{"formula": "free-standing defect-free graphene with one Pt adatom, at 4% biaxial tensile strain", "xc": "RPBE on r2SCAN+rVV10 geometries", "remark": "not checked against measurements", "penetration barrier through the sheet from the landing site [eV]": 7.35}
{"formula": "one K atom on free-standing graphene with a six-atom hole (one ring) whose 6 rim atoms each carry one F", "xc": "rev-vdW-DF2 on r2SCAN+rVV10 geometries", "remark": "not checked against measurements", "penetration barrier through the sheet from the landing site [eV]": 1.85}
{"formula": "lone Ca atom on a substrate-free h-BN monolayer having a divacancy", "xc": "rev-vdW-DF2 on r2SCAN+rVV10 geometries", "remark": "not checked against measurements; leaving the opening costs more", "penetration barrier through the sheet from the landing site [eV]": 2.24}
{"formula": "one Zn atom on free-standing pristine monolayer h-BN", "xc": "HSE06+rVV10 on r2SCAN+rVV10 geometries", "remark": "not checked against measurements", "penetration barrier through the sheet from the landing site [eV]": 7.90}